Simulation summary

Task: estimate the r2SCAN result for monoclinic TlKMg$_2$Cs$_2$Te$_4$ in Cm.
Answer: B$_0$ 13 GPa